Simulation summary

1. TiPtTe4 in P-3m1, Bi substituting for Pt, 1 in 4: r²SCAN+D3(BJ) substitution energy 2.11 eV
2. Mg3Ni2In2 in R-3m, #166: PBEsol average volume per atom 17.3 A^3/atom
3. andalusite-type Al2GeO5: r2SCAN crystallographic density Dx 3.797 g cm⁻³, average nearest-neighbor distance 1.781 Å, lattice parameter a 7.926 Å, lattice parameter b 8.045 Å, c-axis lattice parameter 5.668 Å, average distance d_avg from Al to the 5 nearest atoms 1.878 Å
4. Sr2Pt4AlSi3 in C222, #21, europium atom occupying a strontium lattice site, 1 in 6: PET-OMat-S (machine-learned potential) substitution energy -0.46 eV
5. Ag6TeO8 in R-3, neutral Ag interstitial, 30-atom cell: r²SCAN+D3(BJ)-ATM density of states N(E) averaged over approximately EF ± 0.4 eV 0.320 states/eV per atom
6. Al8PAs6Sb in Pmm2, Si substituting for P, 1 in 4: TM calculated maximum gap around the Fermi energy 0.811 eV, calculated energy of the lowest unoccupied state relative to the highest occupied state 0.000 eV
7. YPt2Ni3 in P6/mmm, #191: PBEsol+DMFT calculated electronic band gap 0.00 eV
8. Cd9Al2Zn13O24 in Cm, #8, close pair: r2SCAN closest separation of the Al atom pair 3.109 Å
9. PtRh5Al6 in Cmmm, #65: GAM calculated electronic band gap 0.00 eV
10. Rb2CdF2Cl2 in I4/mmm, #139: r2SCAN effective mass of electrons 0.49 m₀
11. Fe2Si in P-3m1, #164: PBEsol+DMFT largest screened d-shell local moment in the paramagnetic phase 2.303 Bohr magnetons, maximum short-time (τ = 0) d-shell moment 2.574 Bohr magnetons
12. (10-11) VW8Mo4 surface in R-3m, #166, 7.6 Å film: GAM density of states N(E) averaged over approximately EF ± 0.2 eV 0.936 states/eV per atom